Simulation summary

Q: What does DFT-r2SCAN give for trigonal Rb3Cu2PdCl9 (rubidium copper palladium chloride) [P-3m1, trigonal]?
A: The average volume per atom is 23.3 A^3/atom.

Task: estimate the DFT-r2SCAN result for monoclinic Eu2O10P3 [Cm, monoclinic].
Answer: average volume per atom 12.6 A^3/atom

Task: estimate the DFT-r2SCAN result for orthorhombic intermetallic La5RhAg2 [Pnma, orthorhombic].
Answer: average volume per atom 29.9 A^3/atom

Task: estimate the DFT-r2SCAN result for Pd8Bi2Sb [C2/m].
Answer: average volume per atom 17.5 A^3/atom

Task: estimate the DFT-r2SCAN result for rhombohedral intermetallic Ca2NpIr3 [R-3m, rhombohedral].
Answer: average volume per atom 19.8 A^3/atom

Task: estimate the DFT-r2SCAN result for tetragonal intermetallic Ti2Ag3 [P4/nmm, tetragonal].
Answer: average volume per atom 16.9 A^3/atom

Task: estimate the DFT-r2SCAN result for tetragonal intermetallic Ca4PdAg3 [P4/mmm, tetragonal].
Answer: average volume per atom 24.1 A^3/atom

Q: What does r2SCAN+rVV10 give for tetragonal intermetallic ZrInBi [I4/mmm, tetragonal]?
A: The average volume per atom is 25.5 A^3/atom.

Task: estimate the DFT-r2SCAN result for monoclinic LaCeBeN3 (lanthanum cerium beryllium nitride) [P2_1/m, monoclinic].
Answer: average volume per atom 14.5 A^3/atom

Task: estimate the r2SCAN+rVV10 result for FrMgAuS2 [Cmme].
Answer: average volume per atom 27.2 A^3/atom

Q: What does DFT-r2SCAN give for trigonal intermetallic Ti5Ni7 [P-3m1, trigonal]?
A: The average volume per atom is 12.8 A^3/atom.

Q: What does DFT-r2SCAN give for orthorhombic intermetallic Sc2Pt3Cu3 [Pmmm, orthorhombic]?
A: The average volume per atom is 14.9 A^3/atom.

Task: estimate the DFT-r2SCAN result for orthorhombic Li2MgSe4Si [Pmn2_1, orthorhombic].
Answer: average volume per atom 23.6 A^3/atom

Task: estimate the DFT-r2SCAN result for Mg3PN [Pm-3m].
Answer: average volume per atom 14.3 A^3/atom

Task: estimate the r2SCAN+rVV10 result for RbGdTeSe [R3m].
Answer: average volume per atom 33.9 A^3/atom

Task: estimate the r2SCAN+rVV10 result for tetragonal RbAmTe4 (rubidium americium telluride) [P4/nbm, tetragonal].
Answer: average volume per atom 35.9 A^3/atom